Computed values

We ran PBE on Ca2 Cu1 O6 Os1 in Fm-3m and found that its formation energy is -1.61 eV/atom.